Simulation summary

| formula | symmetry | system | theory | remark | ionization potential (IP) [eV] |
|---|---|---|---|---|---|
| beta-Si3N4 | P6_3/m, No. 176 | (0001) surface, 5.8 Å thin film | RPBE+D3 | - | 5.8 |
| YAlO3 | R-3c | (11-20) surface, 10.5 Å film | r²SCAN | - | 6.8 |
| Ge2TeSe | - | nanosheet | PW91 | - | 4.4 |
| orthorhombic BeZn2S2Te | Imm2, No. 44 | (010) surface, 5.9 Å thin film | GGA-PBE | - | 4.9 |
| InGaTe2 | - | nanosheet | PBE+D4 | doubtful | 5.3 |
| Mo3S4Se2 | Cm | sheet, 2 layers | PBE+D3(BJ) | doubtful | 5.3 |
| rhombohedral InAlN2 | R3m, No. 160 | (11-20) surface, 6.6 Å thin film | GGA-PBEsol | - | 5.3 |
| orthorhombic AgLiS | Cmcm, No. 63 | (100) surface, 6.8 Å thin film | PBE+D3 | - | 4.9 |